Experimentally, MnP (Pnma) has a density of 5.71 g/cm³. Calculations on MnP in P213, #198 with GGA-PBE yield a mass per unit volume of 6.29 g/cm^3, an energy relative to competing phases of 103 meV per atom and an atomisation energy per atom of 4.21 eV/atom.
With r²SCAN, we obtain for PbBiO2Br in Cmcm, #63 a mass per unit volume of 8.39 g/cm^3, an energy relative to competing phases of -63 meV per atom and an atomisation energy per atom of 3.76 eV/atom.
Calculations on NaMgVO4 in R-3 with r²SCAN yield a mass per unit volume of 2.80 g/cm^3, an energy relative to competing phases of 9 meV per atom and an atomisation energy per atom of 5.35 eV/atom.
With r²SCAN, we obtain for LiSc2SbTe2 in P-3m1, #164 a mass per unit volume of 5.05 g/cm^3, an atomisation energy per atom of 4.07 eV/atom and a density of states at the Fermi level of 0.055 per eV per atom.